Computed values

α-quartz SiO2 (space group P3221), As on Si's site next to a vacancy of Si, charge -3 by r²SCAN (remark: such values missed their lab check; an unsure alignment) -> initial-state O 1s core-level binding energy shift relative to the pristine crystal for an atom 1.1 Å from the defect center -2.49 eV, initial-state O 1s core-level binding energy shift relative to the pristine crystal for an atom 1.9 Å from the defect center -2.41 eV, initial-state O 1s core-level binding energy shift relative to the pristine crystal for an atom 2.4 Å from the defect center -3.77 eV, initial-state O 1s core-level binding energy shift relative to the pristine crystal for an atom 2.8 Å from the defect center -2.68 eV, initial-state O 1s core-level binding energy shift relative to the pristine crystal for an atom 2.9 Å from the defect center -2.12 eV, initial-state O 1s core-level binding energy shift relative to the pristine crystal for an atom 3.0 Å from the defect center -5.55 eV
amorphous InGaZnO₄ generated with a cooling rate of 270 K/ps, Ga atom (bonded to 4 O; 3.63 Å from the defect) at an O vacancy (charge +2; the missing O was bonded to 1 Ga and 2 Zn; nearest metals Ga at 2.0 Å, Ga at 3.0 Å, Zn at 3.0 Å, Zn at 3.0 Å and Ga at 3.1 Å) by r²SCAN (remark: not checked against measurements; a learned potential made the glass; includes a lasting rearrangement of the glass; without the cell's charged background, about 0.2 eV higher per unit of positive charge; with the core hole its sign may differ) -> Ga 1s binding energy shift in the initial-state approximation, relative to the Ga mean in the pristine film 0.07 eV, Ga 1s BE shift (initial state only, same atom, defective minus pristine) -0.16 eV